In experiments on SiO2 (amorphous), the electron mass is 0.5 m_e (film, tunnelling effective mass, thermally grown thin oxide, Fowler-Nordheim tunnelling). At the DFT (PBE) level, high quartz (silicon(IV) oxide) (under biaxial strain of -2.4% in the (0001) plane) (remark: doubtful: the differences between the cells may be largely numerical noise or rounding) shows an electron effective mass m* of 0.53 m0. According to DFT (PBEsol), rhombohedral AlO4ScZn (#160) (biaxially strained by -3% in the (0001) plane, cell otherwise fixed) (remark: without LO-TO splitting) has a highest phonon wavenumber at q = 0 (without LO–TO splitting) of 733 1/cm. Experiment gives unstrained Ga2O3 (C2/m) a band gap of 4.9 eV (direct). According to DFT (PBEsol), monoclinic gallium sesquioxide (under biaxial strain of +2% in the (100) plane) has a computed band gap of 2.09 eV. According to DFT (r2SCAN), monoclinic As2FeMgO7 (#5) has a highest spin moment of any atom of 3.670 Bohr magnetons. According to DFT (LDA), TaNb2 (Fmmm) has a DOS within ~0.2 eV of E_F of 1.476 states/eV per atom and an average electron speed at the Fermi level of 4.659 10⁵ m/s. According to DFT (PBE), VMoC (P3m1) (-0.5% biaxial strain in the (11-20) plane) has a cell volume per atom of 11.7 A^3/atom. At the DFT (PBE) level, trigonal BGaN3Y (#156) shows a cell volume per atom of 11.9 A^3/atom. According to WC, Mn2Ag4GaSi (R-3m) has a net spin moment of 1.03 μ_B/atom. According to revTPSS, a sheet of BrRe3Se2Te2 (under an in-plane biaxial strain of +1%) has a computed lowest direct bandgap of 1.102 eV. At the DFT (PBEsol) level, a sheet of BiGeS4Sb (under an in-plane biaxial strain of +1%) shows an energy relative to the unstrained structure of 1.356 meV atom⁻¹ and an average in-plane stress (tensile positive) of 1.343 N/m. In experiments on PbF2 (Fm-3m), the static permittivity is 29 (fluorite, single crystal, 298 K). At the DFT (r2SCAN) level, cubic PbF2 (plumbous fluoride) (#225) shows a static dielectric constant ε_0 of 31.1. According to DFT (PBE), orthorhombic MoNbW2 (#47) (remark: doubtful: it includes the strain energy of another functional's geometry) has a formation energy per atom of -0.06 eV/atom. According to DFT (PBEsol), Si5Ge3 (P-43m) (-2.25% uniaxial strain along [110], other dimensions held) has an average nearest-neighbor distance of 2.358 Å, a shortest Ge nearest-neighbour distance of 2.377 Å and a d_max from Ge to its first coordination shell of 2.392 Å. According to hybrid DFT (HSE06), orthorhombic ordered AlP0.5As0.5 (#31) has a computed lowest direct bandgap of 2.396 eV. According to r2SCAN0, trigonal BLiSe2 (#156) has a computed band gap of 1.70 eV. According to PBE+D3(BJ), zinc-blende beryllium selenide (#216) (uniaxially strained by -3.6% along [111]) has a static dielectric constant ε_0 of 7.5.